Calculated properties

crystal; space group; theory; cell volume per atom [Å^3/atom]
Zr3PtPdNiAl3; P-62m; MACE-MPA-0 (machine-learned potential); 17